crystal & functional & remark & point-defect segregation energy from bulk CuAl2 (negative if exothermic) [eV] \\
\hline
diffusion of the pair of substitutional Ti and a vacancy on Al sites along the (112)[1-10] symmetric tilt grain boundary in θ-CuAl2 & PBEsol & not checked against measurements; the defect's lowest form includes an antisite, and might come apart & -0.62 \\